First-principles data

ωB97X-D3(BJ) run on gaseous LaH(OEt)2, name: diethoxohydridolanthanum finished: distance between the central La atom and a coordinating H atom = 2.184 Å, distance between the central La atom and a coordinating O atom = 2.165 Å, H–La–O interatomic angle = 111 °, O–La–O valence angle = 113 °